Simulation summary

a (010)-oriented monoclinic ordered In0.4Ga0.4Al0.2As surface (space group Cm) (film 8.2 angstroms in thickness) was studied in SCAN (remark: doubtful: it includes the strain energy of another functional's geometry), where its surface energy per unit area equals 0.64 J m-2. a (001)-oriented FeB-type titanium monoboride surface (film 11.3 angstroms in thickness) was studied in r²SCAN (remark: doubtful: it includes the strain energy of another functional's geometry), where its surface energy per unit area equals 3.28 J m-2. a (100)-oriented orthorhombic zinc germanium nitride surface (film 5.4 angstroms in thickness) was studied in MACE-MPA-0 (machine-learned potential), where its surface energy per unit area equals 1.40 J m-2. a (11-20)-oriented trigonal ordered Mg0.5Zn0.5S0.75Se0.25 surface (space group P3m1) (film 7.9 angstroms in thickness) was studied in PET-OMAD-S (machine-learned potential), where its surface energy per unit area equals 0.48 J m-2. Within GGA-PBEsol, a (11-20)-oriented trigonal AlInScN3 surface (space group P3m1) (film 6.2 angstroms in thickness) is found to have a surface energy per unit area of 2.09 J m-2. Within GGA-PBE, the (001) surface of sellaite (magnesium fluoride) (film 6.2 angstroms in thickness) is found to have a surface energy per unit area of 0.88 J m-2. a (110)-oriented orthorhombic NiCoRuGe6 surface (space group Imm2) (film 13.1 angstroms in thickness) was studied in r2SCAN+rVV10 (remark: doubtful: it includes the strain energy of another functional's geometry), where its surface energy per unit area equals 1.10 J m-2. Within WC, a (100)-oriented monoclinic Ni4WTi surface (space group C2/m) (film 15.7 angstroms in thickness) (remark: doubtful: it includes the strain energy of another functional's geometry) is found to have a surface energy per unit area of 3.20 J m-2. Within GGA-PBEsol, a (10-10)-oriented hexagonal ZnAu surface (space group P63/mmc) (film 6.8 angstroms in thickness) is found to have a surface energy per unit area of 0.75 J m-2. a (111)-oriented L12 PtFe3 surface (film 4.2 angstroms in thickness) was studied in WC (remark: doubtful: it includes the strain energy of another functional's geometry), where its surface energy per unit area equals 2.22 J m-2. a (11-20)-oriented CuPt-ordered Ga0.5Al0.5As surface (film 8.0 angstroms in thickness) was studied in GGA-PBEsol, where its surface energy per unit area equals 0.75 J m-2. a (100)-oriented tetragonal LuLi2Cl5 surface (space group I4/m) (film 8.1 angstroms in thickness) was studied in RPBE (remark: doubtful: it includes the strain energy of another functional's geometry), where its surface energy per unit area equals 0.23 J m-2.